DFT results

compound, case, method, remark, optical permittivity perpendicular to c, optical permittivity along c
wurtzite-type ZnO with sodium substituted on 16.7% and gallium on 16.7% of the cation sites, "cell and ions relaxed to zero stress, single Zn₃₂Na₈Ga₈O₄₈ SQS cell", HSE06, the same calculation in r2SCAN+rVV10 missed its lab check, 3.47, 3.52
wurtzite-type AlN with boron substituted on 4.17% of the cation sites, "cell and ions relaxed to zero stress, single Al₄₆B₂N₄₈ SQS cell", PBEsol, the same calculation in r2SCAN+rVV10 missed its lab check, 4.58, 4.81
wurtzite-type AlN with magnesium substituted on 12.5% and titanium on 12.5% of the cation sites, "cell and ions relaxed to zero stress, single Al₃₆Mg₆Ti₆N₄₈ SQS cell", PBEsol, the same calculation in r2SCAN+rVV10 missed its lab check, 5.20, 5.62
wurtzite-type AlN with gadolinium substituted on 8.33% of the cation sites, "(0001) epitaxial film, -1% biaxial strain, alloy modeled by one Al₄₄Gd₄N₄₈ SQS", PBEsol, the same calculation in r2SCAN+rVV10 missed its lab check, 4.91, 5.11
wurtzite-type GaN with zinc substituted on 4.17% and tantalum on 2.08% of the cation sites, "cell and ions relaxed to zero stress, single Ga₄₅Zn₂TaN₄₈ SQS cell", r2SCAN, the same calculation in r2SCAN+rVV10 missed its lab check, 5.49, 5.68
wurtzite-type GaN with calcium substituted on 4.17% and silicon on 4.17% of the cation sites, "cell and ions relaxed to zero stress, single Ga₄₄Ca₂Si₂N₄₈ SQS cell", PBEsol, the same calculation in r2SCAN+rVV10 missed its lab check, 5.83, 6.00
wurtzite GaN with Gd on 33.3% of the cation sites, "(0001) film at -2% biaxial strain, one quasi-random Ga32Gd16N48 cell", LDA, the same calculation in r2SCAN+rVV10 missed its lab check, 6.73, 6.79
wurtzite Al₀.₇₅Sc₀.₂₅N in which Be replaces 6.25% of the cations and 2.08% of the N sites are left vacant for charge compensation, "cell and ions relaxed to zero stress, single Al₃₃Sc₁₂Be₃N₄₇ SQS cell", r²SCAN+rVV10, this method missed its lab check, 4.80, 5.05
wurtzite Al0.67Sc0.33N with Ti on 4.17% of the cation sites and C on 4.17% of the anion sites, "stress-free, one quasi-random Al30Sc16Ti2C2N46 cell", r2SCAN, the same calculation in r2SCAN+rVV10 missed its lab check, 5.25, 5.51
wurtzite-type AlN with beryllium substituted on 12.5% and tin on 12.5% of the cation sites, "cell and ions relaxed to zero stress, single Al₃₆Be₆Sn₆N₄₈ SQS cell", r²SCAN+rVV10, this method missed its lab check, 4.63, 4.88
wurtzite-type GaN with lithium substituted on 2.08% and zirconium on 4.17% of the cation sites, "cell and ions relaxed to zero stress, single Ga₄₅Zr₂LiN₄₈ SQS cell", r2SCAN, the same calculation in r2SCAN+rVV10 missed its lab check, 5.51, 5.68
wurtzite-type AlN with indium substituted on 16.7% of the cation sites, "(0001) epitaxial film, +1% biaxial strain, alloy modeled by one Al₄₀In₈N₄₈ SQS", LDA, the same calculation in r2SCAN+rVV10 missed its lab check, 4.91, 5.11
"wurtzite AlN with Y on 8.33% of the cation sites, with the dopants confined to every second basal plane", "stress-free, Al44Y4N48 cell", r²SCAN+rVV10, this method missed its lab check, 4.48, 4.59
wurtzite-type AlN with magnesium substituted on 8.33% and zirconium on 8.33% of the cation sites, "(0001) epitaxial film, 0% biaxial strain, alloy modeled by one Al₄₀Mg₄Zr₄N₄₈ SQS", r2SCAN, the same calculation in r2SCAN+rVV10 missed its lab check, 4.56, 4.79
wurtzite-type Al₀.₈₃Sc₀.₁₇N with gadolinium substituted on 4.17% of the cation sites, "cell and ions relaxed to zero stress, single Al₃₈Sc₈Gd₂N₄₈ SQS cell", r²SCAN+rVV10, this method missed its lab check, 4.77, 4.93
wurtzite-type AlN with lutetium substituted on 50% of the cation sites, "cell and ions relaxed to zero stress, single Al₂₄Lu₂₄N₄₈ SQS cell", PBEsol, the same calculation in r2SCAN+rVV10 missed its lab check, 5.82, 6.16
wurtzite-type ZnO with cadmium substituted on 16.7% of the cation sites, "cell and ions relaxed to zero stress, single Zn₄₀Cd₈O₄₈ SQS cell", LDA, "the same calculation in r2SCAN+rVV10 missed its lab check; the gap is narrow, which makes responses unsure", 5.91, 5.84
wurtzite-type Al₀.₆₇Sc₀.₃₃N with magnesium substituted on 8.33% and hafnium on 8.33% of the cation sites, "cell and ions relaxed to zero stress, single Al₂₄Sc₁₆Hf₄Mg₄N₄₈ SQS cell", r2SCAN, the same calculation in r2SCAN+rVV10 missed its lab check, 5.18, 5.52
wurtzite AlN with Li on 8.33% of the cation sites and Ta on 8.33% of the cation sites, "stress-free, one quasi-random Al40Li4Ta4N48 cell", r²SCAN+rVV10, this method missed its lab check, 4.71, 5.14
wurtzite AlN with Mg on 4.17% of the cation sites and Hf on 4.17% of the cation sites, "stress-free, one quasi-random Al44Mg2Hf2N48 cell", LDA, the same calculation in r2SCAN+rVV10 missed its lab check, 4.61, 4.86
wurtzite-type AlN with magnesium substituted on 8.33% and silicon on 8.33% of the cation sites, "(0001) epitaxial film, -3% biaxial strain, alloy modeled by one Al₄₀Mg₄Si₄N₄₈ SQS", PBEsol, the same calculation in r2SCAN+rVV10 missed its lab check, 4.51, 4.83
wurtzite Al0.75Sc0.25N with Zn on 4.17% of the cation sites and Si on 4.17% of the cation sites, "stress-free, one quasi-random Al32Sc12Si2Zn2N48 cell", r²SCAN+rVV10, this method missed its lab check, 4.87, 5.09
germanium-doped wurtzite Al₀.₇₅Sc₀.₂₅N (6.25% of the cation sites) with 2.08% compensating cation vacancies, "cell and ions relaxed to zero stress, single Al₃₂Sc₁₂Ge₃N₄₈ SQS cell", r²SCAN+rVV10, this method missed its lab check, 4.87, 5.08
wurtzite-type AlN with calcium substituted on 16.7% and hafnium on 16.7% of the cation sites, "cell and ions relaxed to zero stress, single Al₃₂Ca₈Hf₈N₄₈ SQS cell", PBEsol, the same calculation in r2SCAN+rVV10 missed its lab check, 5.42, 5.64
titanium-doped wurtzite ZnO (2.08% of the cation sites) with 2.08% compensating cation vacancies, "cell and ions relaxed to zero stress, single Zn₄₆TiO₄₈ SQS cell", r²SCAN+rVV10, this method missed its lab check, 4.33, 4.40
silicon-doped wurtzite AlN (6.25% of the cation sites) with 2.08% compensating cation vacancies, "(0001) epitaxial film, +2% biaxial strain, alloy modeled by one Al₄₄Si₃N₄₈ SQS", PBEsol, the same calculation in r2SCAN+rVV10 missed its lab check, 4.62, 4.81
wurtzite-type GaN with antimony substituted on 4.17% of the cation sites, "cell and ions relaxed to zero stress, single Ga₄₆Sb₂N₄₈ SQS cell", PBEsol, the same calculation in r2SCAN+rVV10 missed its lab check, 6.35, 6.60
wurtzite-type AlN with magnesium substituted on 25% and germanium on 25% of the cation sites, "cell and ions relaxed to zero stress, single Al₂₄Mg₁₂Ge₁₂N₄₈ SQS cell", r²SCAN+rVV10, this method missed its lab check, 4.57, 4.74
"layer-ordered wurtzite AlN with B on 25% of cation sites, all in every second (0001) cation layer", "Al₃₆B₁₂N₄₈ supercell, cell shape and volume relaxed to zero stress", HSE06, the same calculation in r2SCAN+rVV10 missed its lab check, 4.33, 4.42
wurtzite-type GaN with boron substituted on 16.7% of the cation sites, "(0001) epitaxial film, +2% biaxial strain, alloy modeled by one Ga₄₀B₈N₄₈ SQS", LDA, the same calculation in r2SCAN+rVV10 missed its lab check, 5.83, 5.79
wurtzite-type Zn₀.₆₇Mg₀.₃₃O with calcium substituted on 8.33% of the cation sites, "cell and ions relaxed to zero stress, single Zn₂₈Mg₁₆Ca₄O₄₈ SQS cell", LDA, the same calculation in r2SCAN+rVV10 missed its lab check, 3.90, 3.97
wurtzite-type ZnO with cadmium substituted on 25% of the cation sites, "cell and ions relaxed to zero stress, single Zn₃₆Cd₁₂O₄₈ SQS cell", PBEsol, "the same calculation in r2SCAN+rVV10 missed its lab check; the gap is narrow, which makes responses unsure", 6.84, 6.57